DFT results

HSE gives Cs2HfF6 in P-3m1 a calculated bandgap of 9.68 eV.
HSE predicts that LaAgCdP2 in P3m1 has a calculated bandgap of 1.17 eV.
HSE gives RbPbI3 in Cmcm a calculated bandgap of 3.05 eV.
HSE predicts that LiScO2 in I41/amd has a calculated bandgap of 5.76 eV.
r²SCAN gives Nb4NiGe in P4/mcc a calculated bandgap of 0.00 eV.
HSE predicts that Ba2LaNbO6 in C2/m has a calculated bandgap of 4.58 eV.